Calculated properties

amorphous Ga-Zn-O with Ga:Zn = 1:2, Zn atom (bonded to 4 O; 3.87 Å from the defect) at interstitial H (charge -1; as a hydroxyl; nearest metals Zn at 2.4 Å, Zn at 2.5 Å, Zn at 2.6 Å, Zn at 2.6 Å and Ga at 3.2 Å)
functional: DFT-r2SCAN
remark: not checked against measurements; a learned potential made the glass; metals trap two of the electrons, and in HSE06 such forms are almost never as stable as charge +1; includes a lasting rearrangement of the glass; without the cell's charged background, about 0.2 eV higher per unit of positive charge; with the core hole its sign may differ
initial-state Zn 1s binding-energy shift (relative to its element's mean in the defect-free film): -0.08 eV
initial-state Zn 1s binding-energy shift (relative to the same atom without the defect): 0.03 eV

amorphous In-Zn-O with In:Zn = 1:1, Zn atom (bonded to 4 O; 2.75 Å from the defect) at an O vacancy holding two H (charge +2; as one H on metal and a hydroxyl; the missing O was bonded to 3 In; nearest metals In at 1.9 Å, In at 2.3 Å, In at 2.7 Å, Zn at 3.3 Å and Zn at 3.4 Å)
functional: DFT-r2SCAN
remark: not checked against measurements; a learned potential made the glass; includes a lasting rearrangement of the glass; without the cell's charged background, about 0.2 eV higher per unit of positive charge; with the core hole its sign may differ
initial-state Zn 1s binding-energy shift (relative to its element's mean in the defect-free film): 0.19 eV
initial-state Zn 1s binding-energy shift (relative to the same atom without the defect): -0.06 eV

amorphous In-Zn-O with In:Zn = 1:3, Zn atom (bonded to 4 O; 3.82 Å from the defect) at an O vacancy holding one H (charge +1; as H on metal; the missing O was bonded to 1 In and 3 Zn; nearest metals Zn at 1.8 Å, In at 2.1 Å, Zn at 2.5 Å, Zn at 2.6 Å and Zn at 2.9 Å)
functional: DFT-r2SCAN
remark: not checked against measurements; a learned potential made the glass; without the cell's charged background, about 0.2 eV higher per unit of positive charge; with the core hole its sign may differ
initial-state Zn 1s binding-energy shift (relative to its element's mean in the defect-free film): 0.11 eV
initial-state Zn 1s binding-energy shift (relative to the same atom without the defect): 0.12 eV

amorphous Ga-Zn-O with Ga:Zn = 1:5, Zn atom (bonded to 3 O; to 4 O without the defect; 1.61 Å from the defect) at an O vacancy with one H 2.5 Å away (charge -1; as H on metal; the missing O was bonded to 1 Ga and 3 Zn; the metals nearest to the vacant site are Ga at 1.6 Å, Zn at 1.6 Å, Zn at 1.7 Å, Zn at 2.5 Å and Ga at 3.2 Å)
functional: DFT-r2SCAN
remark: not checked against measurements; a learned potential made the glass; metals trap two of the electrons, and in HSE06 such forms are almost never as stable as charge +1; without the cell's charged background, about 0.2 eV higher per unit of positive charge; with the core hole its sign may differ
initial-state Zn 1s binding-energy shift (relative to its element's mean in the defect-free film): 0.74 eV
initial-state Zn 1s binding-energy shift (relative to the same atom without the defect): 0.34 eV